rhombohedral Hg8Sm3 in R-3m by r²SCAN+rVV10, for the best-conducting or the mean polarisation => lowest plasmon energy for the most conductive or the average polarisation 12.10 eV
rhombohedral Ho5TeS4 in R-3m by r²SCAN+rVV10, for the best-conducting or the mean polarisation (remark: above a zero of ε1 at 2.79 eV that is too damped to count) => lowest plasmon energy for the most conductive or the average polarisation 18.27 eV
Fe2CoSn3 in Cmmm by r²SCAN, for the best-conducting or the mean polarisation (remark: above a zero of ε1 at 3.47 eV that is too damped to count) => lowest plasmon energy for the most conductive or the average polarisation 15.58 eV
rhombohedral Ta3Mg5N8 in R-3m by r²SCAN, for the best-conducting or the mean polarisation => lowest plasmon energy for the most conductive or the average polarisation 1.27 eV
monoclinic Zr4GeSb7 in Pm by r²SCAN, for the best-conducting or the mean polarisation (remark: above a zero of ε1 at 0.48 eV that is too damped to count) => lowest plasmon energy for the most conductive or the average polarisation 16.73 eV
tetragonal Ga3AuNd in I4mm by r²SCAN, for the best-conducting or the mean polarisation (remark: above a zero of ε1 at 0.58 eV that is too damped to count) => lowest plasmon energy for the most conductive or the average polarisation 13.61 eV
tetragonal CuV in P4/nmm by r²SCAN, for the best-conducting or the mean polarisation (remark: above a zero of ε1 at 0.78 eV that is too damped to count) => lowest plasmon energy for the most conductive or the average polarisation 14.67 eV
trigonal InMg2Ca3 in P-3m1 by r²SCAN, for the best-conducting or the mean polarisation => lowest plasmon energy for the most conductive or the average polarisation 10.17 eV
Pd5Ga2Ge in Pbam by r²SCAN, for the best-conducting or the mean polarisation (remark: above a zero of ε1 at 3.44 eV that is too damped to count) => lowest plasmon energy for the most conductive or the average polarisation 17.52 eV
hexagonal Ti3GaN2 in P63/mmc by r²SCAN, for the best-conducting or the mean polarisation (remark: above a zero of ε1 at 0.34 eV that is too damped to count) => lowest plasmon energy for the most conductive or the average polarisation 15.32 eV
rhombohedral NiFe4 in R-3m by r²SCAN, for the best-conducting or the mean polarisation => lowest plasmon energy for the most conductive or the average polarisation 7.03 eV
orthorhombic Re4PrSi2 in Cmmm, wavelength: 633, thickness: 10 by PBEsol, for the best-conducting or the mean polarisation (remark: above a zero of ε1 at 1.16 eV that is too damped to count) => lowest plasmon energy for the most conductive or the average polarisation 18.26 eV
tetragonal ScNdSi in I4/mmm by r²SCAN+rVV10, for the best-conducting or the mean polarisation (remark: above a zero of ε1 at 0.50 eV that is too damped to count) => lowest plasmon energy for the most conductive or the average polarisation 13.92 eV
B20 iron germanide in P213 by r²SCAN, for the best-conducting or the mean polarisation => lowest plasmon energy for the most conductive or the average polarisation 19.40 eV
CdSbAs in R3m by r²SCAN, for the best-conducting or the mean polarisation => lowest plasmon energy for the most conductive or the average polarisation 13.87 eV
Sc2Co3Si5 in C2/c by r²SCAN, for the best-conducting or the mean polarisation (remark: above a zero of ε1 at 0.50 eV that is too damped to count) => lowest plasmon energy for the most conductive or the average polarisation 19.10 eV
tetragonal Ta2HfN in P4/nmm by r²SCAN, for the best-conducting or the mean polarisation (remark: above a zero of ε1 at 2.31 eV that is too damped to count) => lowest plasmon energy for the most conductive or the average polarisation 20.83 eV
cubic PaN (protactinium nitride) in Fm-3m by r²SCAN, for the best-conducting or the mean polarisation (remark: above a zero of ε1 at 1.38 eV that is too damped to count) => lowest plasmon energy for the most conductive or the average polarisation 13.90 eV
monoclinic Rh7Sc3P4 in C2/m by r²SCAN+rVV10, for the best-conducting or the mean polarisation (remark: above a zero of ε1 at 1.03 eV that is too damped to count) => lowest plasmon energy for the most conductive or the average polarisation 21.27 eV
orthorhombic GaCoFe14 in Cmmm, wavelength: 633, thickness: 10 by r²SCAN, for the best-conducting or the mean polarisation (remark: above a zero of ε1 at 3.07 eV that is too damped to count) => lowest plasmon energy for the most conductive or the average polarisation 16.32 eV
monoclinic Ir2La3O in C2/c by r²SCAN, for the best-conducting or the mean polarisation (remark: above a zero of ε1 at 0.21 eV that is too damped to count) => lowest plasmon energy for the most conductive or the average polarisation 12.19 eV
Mg2Pd3Sb in P-3m1 by r²SCAN, for the best-conducting or the mean polarisation (remark: above a zero of ε1 at 4.06 eV that is too damped to count) => lowest plasmon energy for the most conductive or the average polarisation 15.03 eV
tetragonal CuNbZr in P4/nmm by r²SCAN, for the best-conducting or the mean polarisation (remark: above a zero of ε1 at 1.47 eV that is too damped to count) => lowest plasmon energy for the most conductive or the average polarisation 11.67 eV
cubic Ti4MgO8 in F-43m, wavelength: 633, thickness: 10 by PBEsol, for the best-conducting or the mean polarisation (remark: above a zero of ε1 at 0.75 eV that is too damped to count) => lowest plasmon energy for the most conductive or the average polarisation 11.42 eV